DFT results

Calculations on Cs4BeP2 (R-3m) with LDA yield a V/N of 36.5 Å³/atom. Calculations on the (100) surface of Ca2AsH (P4/nmm) (10.9 Å film) with HSE06 yield an electron affinity of 1.49 eV. With PET-OMat-S (machine-learned potential), we obtain for the (001) surface of Mn4Al3 (I4/mmm) (10.4 Å film) a surface formation energy of 0.87 J/m2. Calculations on the (010) surface of Zr2TiIr2In3 (Amm2) (19.3 Å film) with LDA yield a calculated E_gap of 0.00 eV. With r2SCAN, we obtain for Pb3 S4 Sr1 (Cmmm) an a-axis lattice constant of 8.485 angstrom, a cell length b of 11.99 angstrom and a lattice parameter c of 4.240 angstrom. With vdW-DF-cx, we obtain for Au1 Ca2 Ir2 Ru1 (C2/m) a V/N of 18.2 Å³/atom. Calculations on Ta(Zr) (site 2 of 3) in Al2 C4 W3 Zr3 (P3m1) (1/12 substitution) with HSE03 yield a DOS within ~0.4 eV of EF of 0.353 states/eV per atom. With HSE06, we obtain for V(Al)⁰ (next to 6 Al and 8 Co) in Al5 Co4 Ir1 (Cmmm) (pure-element reservoirs, 40-atom supercell) (remark: doubtful: it includes the strain energy of another functional's geometry) a defect formation energy of 3.27 eV. With PET-OMat-S (machine-learned potential), we obtain for an Au1 Co1 Sn6(11-20) slab (R-3) (t_film = 12.6 Å) a surface formation energy of 0.56 J/m2. Calculations on a Fe1 Ge1 Yb1(010) slab (C2/m) (t_film = 4.1 Å) with HSE06 yield a net magnetization of 0.83 μ_B/atom. With HSE06, we obtain for an Al1 Fe1 Mn1 Mo1 V1(11-20) slab (R3m) (t_film = 6.1 Å) an E_vac − EF of 4.78 eV. With r2SCAN, we obtain for a neutral Mo vacancy in TiMoB4 (P6/mmm) (24-atom cell) a DOS within ~0.4 eV of EF of 0.275 states/eV per atom. With r²SCAN+D3(BJ), we obtain for a Re-on-S substitution (site 1 of 3) in V5S8 (C2/m) (1 out of 16) (remark: doubtful: the run may have ended in a false, metastable or unconverged electronic or spin state) a total spin magnetic moment of the cell of 17 Bohr magnetons and a maximum site-projected spin moment of 1.908 Bohr magnetons. Calculations on a Cd1 Mg2 O4 Zn1(100) slab (I-42m) (t_film = 4.7 Å) with r2SCAN yield a calculated Eg (direct) of 0.382 eV. With rev-vdW-DF2, we obtain for Te(S) (site 1 of 2) in S1 Sn1 (P4/m) (1/16 substitution) a calculated largest gap near EF of 0.453 eV and a calculated energy gap between occupied and unoccupied states of 0.453 eV. Experimentally, undoped S1 Sn1 (orthorhombic, Pnma) has a band gap of 1.08 eV. With BEEF-vdW, we obtain for Ta(W)⁰ (next to 3 Se and 3 Te) in Se5 Ta1 Te3 W3 (Pm) (pure-element reservoirs, 24-atom supercell) (remark: doubtful: it includes the strain energy of another functional's geometry) a defect formation energy of -0.71 eV. With PBEsol, we obtain for a B1 V1(110) slab (I41/amd) (t_film = 4.2 Å) a calculated E_gap of 0.00 eV. In experiments on bulk B1 V1 (Cmcm), the band gap is 0 eV (metallic, no gap). Calculations on ordered NbGa1.5Al1.5 (P-4m2) with HSEsol yield a calculated energy gap between occupied and unoccupied states of 0.000 eV. Calculations on Mo1 Ta3 W2 (P2/m) with r²SCAN+SOC yield a calculated E_gap of 0.00 eV. Calculations on an Au1 In3 Ni2 Y3(10-10) slab (P-62m) (t_film = 19.5 Å) with PBEsol yield an E_vac − EF of 3.49 eV. With r²SCAN+rVV10, we obtain for an Al5 Co1 Rh4(101) slab (P4/mmm) (t_film = 11.6 Å) a net magnetization of 0.08 μ_B/atom. With r2SCAN, we obtain for Ga1 Mn2 (Fmmm) a V/N of 15.6 Å³/atom. Calculations on As2 Mn1 Sc3 Zr3 (P31m) with r2SCAN yield a DOS within ~0.4 eV of EF of 1.087 states/eV per atom. Calculations on a neutral S interstitial in Cd5Zn2STe6 (P1) (28-atom cell) with GW (G0W0@r²SCAN) yield a calculated largest gap near EF of 1.344 eV and a calculated energy gap between occupied and unoccupied states of 1.344 eV.